{"compound": "Mg₂TeS", "space_group": "I4̄2d", "system": "(101)-oriented surface, top layer half a plane of Mg, then Te, from the bulk band edges", "method": "HSE06", "ionization potential [eV]": 6.40}
{"compound": "Gd₂NiO₄", "space_group": "I4/mmm", "system": "(103)-oriented surface, top layer half a plane of O, then O and Gd, from the bulk band edges", "method": "r2SCAN+U", "ionization potential [eV]": 4.48}
{"compound": "stannite CuZn₂InSe₄", "system": "(110)-oriented surface, top layer Se, then 2 Zn, from the bulk band edges", "method": "r²SCAN", "ionization potential [eV]": 5.36}
{"compound": "Ag₂MgSnS₄", "space_group": "I4̄", "system": "(112)-oriented surface, top layer half a plane of S, then 2 S and Ag₂MgSn, from the bulk band edges", "method": "HSE06", "ionization potential [eV]": 6.99}
{"compound": "Rh2O3", "space_group": "Pbcn", "system": "(001) surface, ending in half a plane of O over O and Rh, from the bulk band edges", "method": "r²SCAN", "ionization potential [eV]": 6.37}
{"compound": "In8As7P", "space_group": "F-43m", "system": "(110) surface, ending in In4As3P over In4As4, from the bulk band edges", "method": "HSE06", "ionization potential [eV]": 5.25}
{"compound": "delafossite AgAlO2", "space_group": "R-3m", "system": "(01-12) surface, ending in O over AgAl, from the bulk band edges", "method": "r²SCAN", "ionization potential [eV]": 5.63}
{"compound": "Sr₂GaNbO₆", "space_group": "I4/m", "system": "(001)-oriented surface, top layer Sr₂O₂, then GaNbO₄, from the bulk band edges", "method": "r²SCAN", "ionization potential [eV]": 4.27}
{"compound": "K₂NaCo(CN)₆", "space_group": "P2₁/c", "system": "(001)-oriented surface, top layer N, then K and C, from the bulk band edges", "method": "r²SCAN", "ionization potential [eV]": 7.12}
{"compound": "BaBi₂O₄", "space_group": "C2/m", "system": "(201)-oriented surface, top layer Bi, then O, from the bulk band edges", "method": "r2SCAN+rVV10", "ionization potential [eV]": 4.59}
{"compound": "AgAlTeS", "space_group": "Cc", "system": "(111̄)-oriented surface, top layer Te, then Al, from the bulk band edges", "method": "HSE06", "ionization potential [eV]": 6.12}
{"compound": "RbNaS", "space_group": "P4/nmm", "system": "(100)-oriented surface, top layer half a plane of RbNaS, then RbNaS, from the bulk band edges", "method": "HSE06", "ionization potential [eV]": 4.30}
{"compound": "ZnPdF6", "space_group": "R-3", "system": "(10-11) surface, ending in half a plane of Zn over F, from the bulk band edges", "method": "HSE06", "ionization potential [eV]": 11.27}
{"compound": "stannite-type copper iron tin selenide", "system": "(101)-oriented surface, top layer half a plane of Sn, then Se, from the bulk band edges", "method": "HSE06", "ionization potential [eV]": 5.72}
{"compound": "Sr₃P₄", "space_group": "Fdd2", "system": "(010)-oriented surface, top layer SrP, then SrP₂, from the bulk band edges", "method": "r2SCAN+rVV10", "ionization potential [eV]": 3.52}
{"compound": "Ca₃AsBr₃", "space_group": "Pm3̄m", "system": "(100)-oriented surface, top layer Ca₂AsBr, then CaBr₂, from the bulk band edges", "method": "HSE06", "ionization potential [eV]": 4.58}